{"formula": "Pt2IBr2Cl3", "sg": "Cc", "xc": "PET-OMat-S+D3(BJ) (machine-learned potential)", "formation energy [eV atom⁻¹]": -0.6}